Crystal  Space group  Case  Functional  Electronic density of states near the Fermi level (within about 0.2 eV) [states/eV per atom]
Ti3Ru  Cmcm  (010) surface, 4.4 Å film  r2SCAN meta-GGA  1.264